* Fe₄Ni₂Pt in Cmmm, orthorhombic: r2SCAN net magnetic moment 1.93 μB per atom
* Sr4O3 in P4/nmm: r2SCAN net magnetic moment 0.05 μB per atom
* Ru₃P₄ in Pmn2₁, orthorhombic: r2SCAN+rVV10 net magnetic moment 0.00 μB per atom
* Nb₂Mn in I4/mmm, tetragonal: r2SCAN net magnetic moment 0.00 μB per atom
* CO₂ in Ima2, orthorhombic: optB86b-vdW net magnetic moment 0.00 μB per atom
* Ti₂Mn₃Al in Cmcm, orthorhombic: r2SCAN (remark: the magnetic order is undecided) net magnetic moment 0.19 μB per atom
* Zn₂OTe in I4̄2d, tetragonal: r2SCAN+rVV10 net magnetic moment 0.00 μB per atom
* SnSiF in P3̄, trigonal: r2SCAN+rVV10 net magnetic moment 0.00 μB per atom
* Cu₃Si₃B₂ in P1, triclinic: r2SCAN net magnetic moment 0.00 μB per atom
* Mn2Sc2S5 in C2/m: r2SCAN+rVV10 net magnetic moment 0.00 μB per atom
* Ca₄SnBi₄ in Cmce, orthorhombic: r2SCAN net magnetic moment 0.00 μB per atom
* ordered Ga₀.₈Al₀.₂As in R3m, rhombohedral: r2SCAN net magnetic moment 0.00 μB per atom
* K8SrCaW4ReO20(AsO4) in R3: HSE06 net magnetic moment 0.00 μB per atom
* RuIr₁₁ in P3̄m1, trigonal: r2SCAN net magnetic moment 0.00 μB per atom
* HP-clinoenstatite MgSiO₃: r2SCAN net magnetic moment 0.00 μB per atom
* In2Ga4O9 in P-3c1: r2SCAN net magnetic moment 0.00 μB per atom
* Cu2Se3 in P21/m: r2SCAN+rVV10 net magnetic moment 0.00 μB per atom
* CrMnAsF in P4₂/nmc, tetragonal: r2SCAN+rVV10 net magnetic moment 0.00 μB per atom
* Mn₁₁W₃N₁₄ in C2, monoclinic: r2SCAN net magnetic moment 0.00 μB per atom
* NiCoS₂ in P3m1, trigonal: r2SCAN+rVV10 net magnetic moment 0.00 μB per atom
* κ-Ga2O3 in Pna21: r2SCAN net magnetic moment 0.00 μB per atom
* MnP-type FeP: r2SCAN net magnetic moment 0.00 μB per atom
* SrNi₂C₂ in Cmmm, orthorhombic: r2SCAN net magnetic moment 0.00 μB per atom
* La2TiAu4O2 in P4/mmm: r2SCAN (remark: the magnetic order is undecided) net magnetic moment 0.00 μB per atom
* RuWO₄ in P4̄2₁m, tetragonal: r2SCAN+rVV10 net magnetic moment 0.00 μB per atom
* MgBeAl₄Si₂N₈ in P1, triclinic: r2SCAN net magnetic moment 0.00 μB per atom
* GdZrO4 in C2/m: r2SCAN net magnetic moment 0.00 μB per atom
* Cr₅Nb₂W₂O₁₈ in P4̄2₁m, tetragonal: r2SCAN+U (remark: the magnetic order is undecided) net magnetic moment 0.37 μB per atom
* Th₂PON in P3m1, trigonal: r2SCAN net magnetic moment 0.00 μB per atom
* Nb₂VMn₆ in Cm, monoclinic: r2SCAN (remark: the magnetic order is undecided) net magnetic moment 0.00 μB per atom
* Mn₂HgGa in P4/mmm, tetragonal: r2SCAN net magnetic moment 0.00 μB per atom
* Ta₆Co₆Al in R3̄m, rhombohedral: r2SCAN (remark: the magnetic order is undecided) net magnetic moment 0.00 μB per atom